Calculated properties

compound  symmetry  system  functional  remark  result
Mo₂Ru₃Si₃Ge₂  P2/m, monoclinic  neutral Ru vacancy (next to 2 Ge, 2 Mo, 4 Ru and 6 Si), supercell size: 30 atoms  r2SCAN+SOC  -  DOS near EF (about ±0.4 eV) 0.547 states/eV per atom
ZrMo3S5Te3  P3m1  As substituting for S (site 4 of 5), 1 in 20  DFT (LDA)  -  DOS near EF (about ±0.4 eV) 0.287 states/eV per atom; maximum local spin moment 0.000 Bohr magnetons
Ca₂ZnGa₄Al₃  C222, orthorhombic  In-for-Ga substitution (site 2 of 3), 1-in-12 replacement  DFT-PBEsol  -  DOS near EF (about ±0.4 eV) 0.239 states/eV per atom
Ba6O5F  C2/m  -  hybrid DFT (HSE06)  -  DOS near EF (about ±0.4 eV) 0.172 states/eV per atom
Ti2Ir6B  P4/mmm  neutral B vacancy, 36-atom cell  HSE03  -  DOS near EF (about ±0.4 eV) 0.279 states/eV per atom
Ba₄RhO₆  I4/mmm, tetragonal  La-for-Ba substitution (6-fold site), 1-in-12 replacement  r2SCAN+D3(BJ)+SOC  -  DOS near EF (about ±0.4 eV) 0.288 states/eV per atom
In₅GaN₄Sb₂  Cm, monoclinic  As-for-N substitution (site 3 of 4), As doping level: 12.5%  DFT (r2SCAN)  -  DOS near EF (about ±0.4 eV) 0.123 states/eV per atom
W₄Mo₂C₃  Cm, monoclinic  neutral C vacancy (site 1 of 2), supercell size: 27 atoms  MS-PBEl  -  DOS near EF (about ±0.4 eV) 0.507 states/eV per atom
Ti₂InN MAX phase  -  -  hybrid DFT (HSE06)  doubtful: the k-mesh, or the interpolation on it, may be too coarse  DOS near EF (about ±0.4 eV) 0.349 states/eV per atom
La₁₂AgAl₃  P4/mmm, tetragonal  -  r2SCAN+rVV10+SOC  -  DOS near EF (about ±0.4 eV) 1.180 states/eV per atom
Ti₃Ta₂NbRu₆  P3̄m1, trigonal  -  DFT (LDA)  -  DOS near EF (about ±0.4 eV) 1.097 states/eV per atom
LaY₃Te₄  Cmmm, orthorhombic  neutral Y vacancy (site 1 of 2), supercell size: 48 atoms  r2SCAN+rVV10  -  DOS near EF (about ±0.4 eV) 0.574 states/eV per atom
Mg₂PtSn  P4/mmm, tetragonal  -  DFT-PBEsol  -  DOS near EF (about ±0.4 eV) 0.363 states/eV per atom
Ba₃In₂Ge₄  C2/m, monoclinic  Sb-for-Ge substitution (next to 3 In), 1-in-12 replacement  DFT-PBEsol  -  DOS near EF (about ±0.4 eV) 0.298 states/eV per atom
CoNi₂Cu₃Al₆  Cmmm, orthorhombic  Pt-for-Ni substitution, 1-in-4 replacement  DFT (r2SCAN)  -  DOS near EF (about ±0.4 eV) 0.264 states/eV per atom; spin polarization near the Fermi level -11.69 %
Mg6In2Ga  P-62m  -  hybrid DFT (HSE06)  doubtful  DOS near EF (about ±0.4 eV) 0.259 states/eV per atom
Mg₃Ag₄Al  R3̄m, rhombohedral  Cd-for-Al substitution, 1-in-4 replacement  DFT (r2SCAN)  -  DOS near EF (about ±0.4 eV) 0.259 states/eV per atom
ScRh4Ga3  Pmmm  neutral Sc-on-Rh antisite (next to 6 Ga, 6 Rh and 2 Sc), 32-atom cell  r2SCAN+SOC  -  DOS near EF (about ±0.4 eV) 0.352 states/eV per atom
ZrAl2Si  I4/mmm  Sn substituting for Al, 1 in 18  rSCAN  -  DOS near EF (about ±0.4 eV) 0.353 states/eV per atom
TiPtS₄  P3̄m1, trigonal  N-for-S substitution (next to 3 Ti), 1-in-16 replacement  vdW-DF2  -  DOS near EF (about ±0.4 eV) 0.166 states/eV per atom
Y₆RhZn₅  C2/m, monoclinic  Ga-for-Zn substitution (next to 8 Y and 6 Zn), 1-in-15 replacement  r2SCAN+D3(BJ)  -  DOS near EF (about ±0.4 eV) 0.595 states/eV per atom
Mg₂Rh  P6̄2m, hexagonal  In-for-Mg substitution (12-fold site), 1-in-18 replacement  DFT (LDA)  -  DOS near EF (about ±0.4 eV) 0.356 states/eV per atom
Sc5Pd2Au  I4/mcm  Hf substituting for Sc (12-fold site), 1 in 20  DFT-PBEsol  -  DOS near EF (about ±0.4 eV) 1.153 states/eV per atom
Sr₂Ni₄Mg₃Zn₃  Cmmm, orthorhombic  -  BLYP  -  DOS near EF (about ±0.4 eV) 0.545 states/eV per atom
NbW₃S₅Se₃  P3m1, trigonal  neutral S vacancy (site 2 of 5), supercell size: 36 atoms  GFN1-xTB (tight binding)  -  DOS near EF (about ±0.4 eV) 0.287 states/eV per atom
SrScP  P4/nmm, tetragonal  -  DFT-PBEsol  -  DOS near EF (about ±0.4 eV) 0.892 states/eV per atom
Ti6CuAl  P-6m2  neutral Al-on-Ti antisite (site 1 of 2), 24-atom cell  DFT-PBEsol  -  DOS near EF (about ±0.4 eV) 1.250 states/eV per atom
Ir₃Zn₇  P1̄, triclinic  Ni-for-Zn substitution (site 4 of 4), 1-in-21 replacement  r2SCAN+rVV10  -  DOS near EF (about ±0.4 eV) 0.305 states/eV per atom
C15 TaV₂  Fd3̄m, cubic  Sb-for-Ta substitution, 1-in-8 replacement  DFT-PBEsol  -  DOS near EF (about ±0.4 eV) 1.149 states/eV per atom
Y₂Au₃AgGa₄  P4̄m2, tetragonal  neutral antisite Au on the Y sublattice, supercell size: 30 atoms  DFT-PBEsol  -  DOS near EF (about ±0.4 eV) 0.446 states/eV per atom
Mg₄IrPdIn₂  P6̄m2, hexagonal  neutral Ir vacancy, supercell size: 32 atoms  DFT (r2SCAN)  -  DOS near EF (about ±0.4 eV) 0.399 states/eV per atom
Ge₂C  I4₁/amd, tetragonal  -  hybrid DFT (HSE06)  -  DOS near EF (about ±0.4 eV) 0.078 states/eV per atom